Computed values

- clean NiSi(010) (Pnma setting, b the shortest axis), C atom (bonded to H, N and C) of intact adsorbed pyridine, adsorption density 0.89 nm⁻²: RPBE ΔSCF on r²SCAN+rVV10 geometries (remark: not checked against measurements; the thin slab distorts; the surface is metastable, as it has a lower form) core-level C 1s binding-energy shift (relative to C bonded to H, N and C in gaseous pyridine, after adding the adsorbate-free surface's work function) -1.71 eV
- OH- and H-passivated Si(100)-2×1 (one of each per dimer, OH lining one side of the row and H the other), C atom (bonded to 2 H, C and Ga; one of 3 alike) of intact adsorbed GaEt3, adsorption density 0.85 nm⁻²: PBEsol ΔSCF on r²SCAN+rVV10 geometries (remark: not checked against measurements) core-level C 1s binding-energy shift (relative to C bonded to 2 H, C and Ga in gaseous GaEt3) -1.95 eV